DFT results

Formula; Symmetry; Method; Result
CaMgVI6 (calcium magnesium vanadium iodide); P312; HSE06+D3; "maximum zone-centre vibrational frequency of the computational cell 228.3 cm-1; maximum site-projected spin moment 2.676 Bohr magnetons; mixing energy relative to Mg2VI6 and Ca2VI6 in the P-31m structure 5.213 meV atom⁻¹"
intermetallic La4Ga2Al; R-3m; HSE06; N(E) within ~0.2 eV of E_F 0.882 states/eV per atom